[ωB97M-V/SMD//B3LYP-D4 with 12 explicit outer waters] Ru(OH)4(H2O)2 + C6H8O7 = Ru(C6H5O7)(OH)(H2O)2 + 3 H2O (aqueous), ligand, in any protonation state: citrate (remark: not checked against measurements, and ωB97M-V/SMD's mean absolute error on binding constants is 2.5 log units): log K value for the reaction at 25 °C = 7.4, standard Gibbs free energy of reaction at 25 °C = -42.5 kJ/mol
[rev-vdW-DF2] surface step NH2* + O* ⟶ NH* + OH* on Ni2Al3(10-11) terminated by Al (remark: not checked against measurements): energy change of the surface reaction, each species adsorbed on its own = 0.71 eV
[r2SCAN+rVV10] H-saturated Si(100)-2×1 (two H per dimer, one on each Si), band of the bend of CH bonded to two C (mixed with the skeletal bend at C bonded to two C and Si; the 8th highest in wavenumber of 9 such; one mode per cell) at the reacting site after the step Si-H* + SiPh(OMe)3 → Si-SiPh(OMe)2* + MeOH, cell covering 1.2 square nanometres (remark: the product may have lower forms): harmonic vibrational frequency = 757 cm⁻¹
[r2SCAN+rVV10//rev-vdW-DF2] I loss from adsorbed MoI4 to give MoI3* and I* on β-Mo2N(001) with Mo/N termination (remark: the same calculation in rev-vdW-DF2 missed its lab check; the program warned about an electronic state; it probably has a faster way to split; no saddle, as the path falls straight to the products; a reactant or product has no intact minimum; further bonds break past the saddle): highest energy on the proposed pathway, relative to the vapour-phase reactant = -6.74 eV
[PBEsol on HSE06 geometries] wurtzite zinc monoxide (space group P6_3mc, #186), substitutional silver impurity at the zinc site paired with a substitutional sodium impurity at the zinc site (Ag(Zn)–Na(Zn)), charge -1, spin 1/2, about Cs symmetry, nucleus: Na with 4 O at 2.17 to 2.25 Å, part of the defect, 2.96 Å from the atom with the most spin (remark: sensitive to the k-mesh; the isotropic part lacks core polarization): a_iso(²³Na) = -2.28 MHz, b(²³Na) [A∥ = a + 2b] = -0.56 MHz
[r2SCAN with HSE06 band edges] cubic ordered In0.25Al0.75As (space group P-43m, #215), substitutional tungsten impurity at the aluminum site (W(Al)), ordered alloy (remark: such peaks were too low in GaN): Eem (radiative h⁺ capture, initial charge 0) = 1.11 eV
[RPBE on rescaled r2SCAN geometries] hexagonal rhenium (Re) (space group P6_3/mmc, #194), unsupported Ø 0.65 nm nanowire with [0001] axial orientation, made, 10 atoms in one repeat length: density of states at the Fermi level = 0.889 states/(eV atom)
[r2SCAN+rVV10//rev-vdW-DF2] solid Pt(cod)(Me)Br, crystal of discrete molecules, P212121, 4 f.u. per primitive cell (remark: the same calculation in rev-vdW-DF2 missed its lab check on differences between like compounds): static energy of sublimation ΔE_sub, phonons and molecular vibrations excluded = 117.2 kJ/mol, solid-to-gas enthalpy change at 298 K = 113.7 kJ/mol
[r²SCAN] glassy Ga2O3, Ga atom (with a share of the trapped electrons; neighbours O at 1.87, 1.96 and 1.98 Å; nearest metal Ga at 2.68 Å; 1.61 Å from the defect) at an O vacancy (charge 0; the missing O was bonded to 3 Ga; nearest metals Ga at 1.6 Å, Ga at 1.8 Å, Ga at 2.1 Å, Ga at 3.1 Å and Ga at 3.3 Å) (remark: such values missed their lab check; a learned potential made the glass): gallium-71 quadrupolar coupling C_Q = -20.5 MHz, quadrupolar asymmetry parameter ηQ = 0.57
[r2SCAN+rVV10] clean hexagonal La2O3(0001) after uptake of 3.3 HBr/nm², simulation cell with a 1.20 nm² cross-section parallel to the surface (remark: a rebuilt layer, which a real surface needn't reach): nbb,broken per simulation cell = 15
[r²SCAN] hexagonal tungsten monocarbide (WC) (space group P-6m2, #187), freestanding 0.71 nm (0001) film, 5-atomic-layer slab, W termination on both surfaces, ordered N overlayer adsorbed on the upper one at a coverage of 6.8 atoms/nm² (remark: this method missed its lab check on elements' work functions): electron work function W, mean of the top and bottom sides = 5.54 eV
[PBEsol] β-Si3N4(0001) with 6.0 NH2/nm² and 6.0 NH/nm², band of the C-C stretch of CH bonded to two C and Ru (mixed with the skeletal bend at CH bonded to two C and Ru; C-C stretch of CH2 bonded to two C; the lower in wavenumber of 2 such; one mode per cell) at the reacting site after the step Ru(chd)(CO)3 → Ru(chd)(CO)2* + CO (chd = 1,3-cyclohexadiene), cell covering 1.5 square nanometres (remark: the product may have lower forms): average length of the stretching bonds = 1.431 angstrom
[transition-state theory with Eckart tunneling on CCSD(T)//ωB97X-D3(BJ)] Ta(CH3)3Cl2 + PH3 → Ta(CH3)2(PH2)Cl2 + CH4 (gas-phase protonolysis) (remark: the same calculation in ωB97M-V missed its lab check on rates; its basis overbinds saddles with such heavy atoms, so the barrier is probably too low): log10 k at 100 °C (high-pressure limit, k in cm³ molecule⁻¹ s⁻¹) = -27.3, log10 k at 200 °C (high-pressure limit, k in cm³ molecule⁻¹ s⁻¹) = -24.5, log10 k at 300 °C (high-pressure limit, k in cm³ molecule⁻¹ s⁻¹) = -22.7, log10 k at 400 °C (high-pressure limit, k in cm³ molecule⁻¹ s⁻¹) = -21.3
[rev-vdW-DF2//r2SCAN+rVV10] (100)-oriented LiF surface, ligand transfer F* + SiCl3(CH3) → Cl* + SiFCl2(CH3), which hands Cl to a top Li atom (originally bonded to 5 F), simulation cell with a 1.18 nm² cross-section parallel to the surface (remark: r2SCAN+rVV10 missed its lab check on barriers; a lower path may exist): barrier height measured from the adsorbed state = 0.93 eV, ETS relative to the separated reactants = 0.63 eV, backward barrier from an intermediate = 0.04 eV
[r²SCAN] In-Ga-Zn oxide (amorphous, 5:1:3 metal atomic ratio), O atom (bonded to 2 In and 2 Zn; 2.79 Å from the defect) at an O vacancy holding one H (charge +1; as H on metal; the missing O was bonded to 2 In and 2 Zn; nearest metals Zn at 1.8 Å, In at 2.2 Å, In at 2.2 Å, Zn at 2.9 Å and Zn at 3.5 Å) (remark: not checked against measurements; a learned potential made the glass; without the cell's charged background, about 0.2 eV higher per unit of positive charge; with the core hole its sign may differ): initial-state ΔBE(O 1s) vs. the O mean in the defect-free film = -0.06 eV, initial-state O 1s core-level shift (CLS) from the same atom's binding energy in the pristine structure = -0.04 eV
[optB86b-vdW on r2SCAN geometries] cubic hafnium(IV) carbide (HfC) (space group Fm-3m, #225), germanium interstitial (Ge(i)) (remark: not checked against measurements; it pushes an atom of C off its site): Ge defect formation energy (reference: elemental bulk Ge) = 6.64 eV
[r²SCAN] amorphous In-Ga-O with In:Ga = 2:1, Ga atom (bonded to 4 O; 3.87 Å from the defect) at an O vacancy (charge +2; the missing O was bonded to 4 In; nearest metals In at 2.3 Å, In at 2.3 Å, In at 2.5 Å, In at 2.7 Å and Ga at 3.8 Å) (remark: not checked against measurements; a learned potential made the glass; without the cell's charged background, about 0.2 eV higher per unit of positive charge; with the core hole its sign may differ): initial-state ΔBE(Ga 1s) vs. the Ga mean in the defect-free film = 0.39 eV, initial-state Ga 1s core-level shift (CLS) from the same atom's binding energy in the pristine structure = 0.27 eV
[HSE06] stibnite diantimony trisulfide, substitutional niobium impurity at the antimony site (Nb(Sb)), at the 4c position, 5 × S at ⟨d⟩ = 2.70 Å (remark: less sure for a partly filled d or f shell; a charge may not be stable; the carriers may be the host's own): (-2/-4) transition level above the valence band = 1.64 eV, (-2/-4) transition level below the conduction band = 0.20 eV
[PBEsol on r2SCAN geometries] substitutional B on the W site in amorphous W64B20N16, sample mean, one value per site (remark: not checked against measurements; a learned potential made the glass; sites were chosen for an easy hop of the host's atom): ΔE‡ for the hop into a neighboring W vacancy = 0.78 eV
[r²SCAN] V_Si near the nitrided SiO2/4H-SiC interface on the polar faces, 0.6 Å into the 4H-SiC from interface 1, the Si face, (0001), of 4H-SiC against nitrided SiO2, at a site bonded to 3 C + 1 N (remark: one site in one model; a metastable level in HSE06; the defect moves or rebonds away from this site; a broken-symmetry spin state; the same calculation in HSE06 missed its lab check): defect level (+1/-1) above EV of 4H-SiC = 1.40 eV, defect level (0/-1) above EV of 4H-SiC = 1.34 eV
[HSE06] zircon-type hafnium(IV) silicate, substitutional vanadium impurity at the hafnium site, charge -1, spin 1, about Cs symmetry, nucleus: O with 1 Si at 1.62 Å, 1 V at 2.10 Å and 1 Hf at 2.22 Å, 2.1 Å from the atom with the most spin, mean of 2 alike: a_iso(¹⁷O) = 3.35 MHz, anisotropic ¹⁷O hyperfine coupling constant b (A∥ = a + 2b) = -0.93 MHz, atomic spin population (Voronoi partitioning) = 0.010 electrons, Ns↑ − Ns↓ in the atom's PAW sphere = -0.001 electrons, site-projected net spin of p character (PAW sphere) = -0.003 electrons
[r2SCAN ΔSCF on r2SCAN+rVV10 geometries] hydroxylated monoclinic ZrO2(-111), with 4.5 bridging OH per nm², surface Zr atom (bonded to 8 O; 1.9 Å below the adsorbate-free surface's top heavy atom) beside intact adsorbed Si(OEt)4, coverage 0.75 per nm² (remark: its lab check passed, but had no case like this; its calibration, in a metal, may not carry over; a bond of the surface opens; less sure for a transition metal in a compound): EB(Zr 3d5/2) (adsorbate-free surface E_vac = 0, calibrated to one experimental line) = 186.31 eV
[HISS] Si vacancy near the interface of ZrO2/SiO2 on Si (001), site coordinated to 4 Si in the Si layer, 1.7 Å below its upper (001) interface with SiO2 (interface 1) (remark: one site in one model; one charge is only metastable; a nearby site is lower; a lower state of another sort isn't counted; includes a wider rearrangement of the stack; not converged with the cell's size; the same calculation in HSE06 missed its lab check): thermodynamic charge-state transition energy (-1/-2) from the top of the silicon valence band = 1.53 eV
[transition-state theory on r2SCAN+rVV10] a single Nb adatom on W(100) (remark: this method missed its lab check on barriers; the slab's magnetism may be an artefact): single-path hopping rate in the second most favourable direction at 25 °C = 3.2e-25 s⁻¹, single-path hopping rate in the second most favourable direction at 100 °C = 9.4e-18 s⁻¹, single-path hopping rate in the second most favourable direction at 250 °C = 3.1e-09 s⁻¹, single-path hopping rate in the second most favourable direction at 400 °C = 0.00016 s⁻¹
[harmonic transition-state theory on optB88-vdW//rev-vdW-DF2] elementary step SiHCl3* → SiHCl2* + Cl* on the Si termination of TaSi2(10-12) at 15.7 nm⁻² F precoverage, 1.53 nm² of surface per periodic cell (remark: the same calculation in rev-vdW-DF2 missed its lab check on clean surfaces' barriers; the surface itself rearranges; the layer rearranges into a lower form than its reference; the layer has a lower arrangement that the search missed; counts from the reactant's rearranged layer; the top may be too high, as its layer is in a higher form than the reactant's; the search may have missed a lower arrangement of the layer; may include a further rebuilding of the surface; further bonds break past the saddle): log10 of the forward rate coefficient in s⁻¹ at 200 °C = -14.9, log10 of the forward rate coefficient in s⁻¹ at 300 °C = -10.1, log10 of the forward rate coefficient in s⁻¹ at 400 °C = -6.8
[r2SCAN+rVV10] α-cristobalite SiO2(101) surface with 4.9 single silanol groups per nm², band of the bend of CH bonded to two C and Ru (mixed with the C-C stretch of CH bonded to two C and Ru; the 4th highest in wavenumber of 8 such; 2 modes per cell) at the reacting site after the step Ru(chd)(CO)3 → Ru(chd)(CO)2* + CO (chd = 1,3-cyclohexadiene), cell covering 1.6 square nanometres (remark: such values missed their lab check in r2SCAN+rVV10; the product may have lower forms): harmonic wave number of the lowest-energy mode in the band = 1091 cm⁻¹, harmonic vibrational frequency of the band's highest mode = 1118 cm⁻¹
[PBEsol] anatase-type TiO2 with Ti-site co-doping by 1 In and 1 Ta per 16 formula units, lowest-energy configuration located, no residual stress, space group Pm, ideal anatase a ≤ b, single domain, 0 K, constant-strain (clamped) conditions (remark: the same calculation in r2SCAN+rVV10 missed its lab check; functionals disagree on whether it's polar; the cell is polar, so this may be a frozen ferroelectric's response): lowest principal static dielectric constant = 26.2, median eigenvalue of the static permittivity tensor εs = 69.8, static dielectric constant εs (largest principal component) = 75.8
[r²SCAN] amorphous In-Ga-O with In:Ga = 1:2, O atom (bonded to 3 Ga; 2.76 Å from the defect) at interstitial H (charge -1; as H on metal; nearest metals Ga at 1.8 Å, In at 2.0 Å, In at 2.1 Å, Ga at 3.0 Å and Ga at 3.6 Å) (remark: such values missed their lab check; a learned potential made the glass; usually not the lowest form at this charge): ¹⁷O QCC (C_Q) = 5.92 MHz, quadrupolar asymmetry parameter ηQ = 0.54
[rev-vdW-DF2] substitutional Ir at the Ti site 4.6 Å below the Si/Ti-terminated C54-TiSi2(131) surface, indexed with a < b < c (remark: this method missed its lab check on pure metals): substitution energy of Ir for Ti relative to bulk Ir and bulk Ti = 0.52 eV
[PBEsol at r2SCAN's lattice] rhombohedral lanthanum aluminium oxide, substitutional silicon impurity at the aluminum site (Si(Al)), S6-symmetric defect with net charge +1: mean Si–O distance (defect Si to 6 O neighbours) = 1.818 angstrom
[PBEsol on HSE06 geometries] zinc-blende SiGe (space group F-43m), Co on Si's site, an ordered alloy, charge -1, spin 1, about Cs symmetry, nucleus: Si with 4 Ge at 2.41 to 2.42 Å, 3.85 Å from the atom with the most spin, mean of 2 alike: atomic spin population (Voronoi partitioning) = -0.003 electrons
[RPBE//rev-vdW-DF2] HCOOH* → HCO* + OH* on CO/Ru(0001) (CO precoverage = 5.9 nm⁻²), 1.02 nm² of surface per periodic cell (remark: any barrier to entering the layer is left out): transition-state energy referenced to the vapour-phase reactant = 0.85 eV